compound & space group & case & theory & result & observed \\
\hline
CdY4Zn2Al & R-3m & - & r²SCAN+D3(BJ) & density of states within about 0.2 eV of the Fermi level 0.744 states/eV per atom & - \\
A15-type V3Ge & - & +2.4% strain applied along the [110] axis & DFT (r2SCAN) & density of states within about 0.2 eV of the Fermi level 1.336 states/eV per atom; energy relative to the unstrained cell 3.018 meV/atom; uniaxial stress, positive in tension 4.033 GPa & - \\
ZrNi5 & Cmmm & -0.8% strain applied along the [010] axis & DFT (PBEsol) & density of states within about 0.2 eV of the Fermi level 0.991 states/eV per atom; energy relative to the unstrained cell 0.226 meV/atom; uniaxial stress, positive in tension -1.026 GPa & - \\
NbNi6Si & P-6m2 & on the lattice of NbNi6Ga & DFT (PBEsol) & density of states within about 0.2 eV of the Fermi level 0.436 states/eV per atom & - \\
PdO2F & C222_1 & fixed NiO2F cell & DFT (r2SCAN) & density of states within about 0.2 eV of the Fermi level 0.364 states/eV per atom & - \\
Fe5SiAs & P4/mmm & biaxial ε∥ = -2%, (001) plane & DFT (LDA) & density of states within about 0.2 eV of the Fermi level 1.333 states/eV per atom; spin polarisation near the Fermi level -51.36 %; largest spin moment on one atom 1.991 μB & - \\
Heusler Co2MnSn & - & - & r²SCAN+rVV10 & density of states within about 0.2 eV of the Fermi level 0.407 states/eV per atom; mean Fermi velocity 5.050 10⁵ m/s; spin polarisation near the Fermi level 24.96 %; largest spin moment on one atom 3.439 μB & ordered moment = 3.6 μB (L2_1, for Mn) \\
Nb5In3 & Cmmm & - & DFT (r2SCAN) & density of states within about 0.2 eV of the Fermi level 0.580 states/eV per atom & - \\
Ti4GaSnN2 & P-6m2 & - & SCAN+rVV10 & density of states within about 0.2 eV of the Fermi level 0.525 states/eV per atom & - \\
distrontium cuprate & Immm & -1% strain applied along the [001] axis & DFT (r2SCAN) & density of states within about 0.2 eV of the Fermi level 0.112 states/eV per atom; energy relative to the unstrained cell 0.864 meV/atom; uniaxial stress, positive in tension -1.928 GPa & - \\
ZnFe7N2 & I4/mmm & - & DFT (r2SCAN) & density of states within about 0.2 eV of the Fermi level 0.517 states/eV per atom; spin polarisation near the Fermi level -78.86 %; largest spin moment on one atom 3.015 μB & - \\
ScAu2Zn & Fm-3m & - & TM & density of states within about 0.2 eV of the Fermi level 0.477 states/eV per atom; mean Fermi velocity 7.353 10⁵ m/s & - \\